First-principles data

Al$_{2}$Co$_{3}$Zn (space group P4/mmm, no. 123)
functional: r²SCAN
width of the hyperbolic region: 0.00 eV
average interband dielectric loss factor ε″ over the 800–2500 nm band: 25

Ca$_{2}$Ga$_{4}$Ir$_{3}$Pt (space group P$\bar{4}$m2, no. 115)
functional: r²SCAN
width of the hyperbolic region: 0.00 eV
average interband dielectric loss factor ε″ over the 800–2500 nm band: 38

EuPuF6 (space group R-3m)
functional: r2SCAN+U
width of the hyperbolic region: 0.00 eV
average interband dielectric loss factor ε″ over the 800–2500 nm band: 0.14

Ga$_{5}$InMg$_{7}$ (space group Imm2, no. 44)
functional: r²SCAN
width of the hyperbolic region: 0.00 eV
average interband dielectric loss factor ε″ over the 800–2500 nm band: 89

Ni$_{2}$Si (space group Cmcm, no. 63)
functional: r²SCAN
width of the hyperbolic region: 0.00 eV
average interband dielectric loss factor ε″ over the 800–2500 nm band: 42

Sc3Pd2 (space group P4/mbm)
functional: r²SCAN
width of the hyperbolic region: 0.00 eV
average interband dielectric loss factor ε″ over the 800–2500 nm band: 46

In$_{8}$Mg$_{2}$Pd (space group P4/mmm, no. 123)
functional: r²SCAN
width of the hyperbolic region: 0.00 eV
average interband dielectric loss factor ε″ over the 800–2500 nm band: 79

CaGa$_{3}$In (space group Pmn2$_{1}$, no. 31)
functional: r²SCAN
width of the hyperbolic region: 0.00 eV
average interband dielectric loss factor ε″ over the 800–2500 nm band: 46

Cu$_{2}$RhZn$_{6}$ (space group C2/m, no. 12)
functional: r²SCAN
width of the hyperbolic region: 0.00 eV
average interband dielectric loss factor ε″ over the 800–2500 nm band: 42

CuGe$_{3}$Y$_{2}$ (space group Pmm2, no. 25)
functional: r²SCAN
width of the hyperbolic region: 0.00 eV
average interband dielectric loss factor ε″ over the 800–2500 nm band: 25

YMgPd4In2 (space group R-3m)
functional: r²SCAN
width of the hyperbolic region: 0.00 eV
average interband dielectric loss factor ε″ over the 800–2500 nm band: 29

CaMg2AgAu4 (space group R-3m)
functional: r²SCAN
width of the hyperbolic region: 0.00 eV
average interband dielectric loss factor ε″ over the 800–2500 nm band: 40

La$_{2}$Mg$_{4}$PdRh (space group Amm2, no. 38)
functional: r²SCAN
width of the hyperbolic region: 0.00 eV
average interband dielectric loss factor ε″ over the 800–2500 nm band: 33

EuHg3 (space group P63/mmc)
functional: r²SCAN
width of the hyperbolic region: 0.00 eV
average interband dielectric loss factor ε″ over the 800–2500 nm band: 44

AuInZn$_{11}$ (space group C2/m, no. 12)
functional: r²SCAN
width of the hyperbolic region: 0.00 eV
average interband dielectric loss factor ε″ over the 800–2500 nm band: 90

Cu$_{2}$ScZn$_{9}$ (space group I4$_{1}$/amd, no. 141)
functional: r²SCAN
width of the hyperbolic region: 0.00 eV
average interband dielectric loss factor ε″ over the 800–2500 nm band: 51

CaZn$_{6}$Zr$_{2}$ (space group P6/mmm, no. 191)
functional: r²SCAN
width of the hyperbolic region: 0.00 eV
average interband dielectric loss factor ε″ over the 800–2500 nm band: 41

Hf$_{4}$InZr (space group C2/m, no. 12)
functional: r²SCAN
width of the hyperbolic region: 0.00 eV
average interband dielectric loss factor ε″ over the 800–2500 nm band: 48

H$_{3}$IrLu (space group Cmcm, no. 63)
functional: r²SCAN
width of the hyperbolic region: 2.22 eV
average interband dielectric loss factor ε″ over the 800–2500 nm band: 1.6

AgGe$_{4}$Pt$_{3}$Y$_{2}$ (space group P$\bar{4}$m2, no. 115)
functional: r²SCAN
width of the hyperbolic region: 0.00 eV
average interband dielectric loss factor ε″ over the 800–2500 nm band: 25

BaPt$_{2}$Si$_{4}$ (space group I4/mmm, no. 139)
functional: r²SCAN
width of the hyperbolic region: 0.00 eV
average interband dielectric loss factor ε″ over the 800–2500 nm band: 34

In$_{2}$Sn$_{7}$ (space group P$\bar{3}$1m, no. 162)
functional: r²SCAN
width of the hyperbolic region: 0.00 eV
average interband dielectric loss factor ε″ over the 800–2500 nm band: 56

GaIn$_{2}$Y$_{5}$ (space group Pbam, no. 55)
functional: r²SCAN
width of the hyperbolic region: 0.00 eV
average interband dielectric loss factor ε″ over the 800–2500 nm band: 35

Mg$_{5}$Pd (space group Cmmm, no. 65)
functional: r²SCAN
width of the hyperbolic region: 0.00 eV
average interband dielectric loss factor ε″ over the 800–2500 nm band: 25